At the r²SCAN level, the (11-20) surface of NiPtBi2 (P-3m1) (4.3 Å film) (remark: doubtful) shows a WF of 3.82 eV.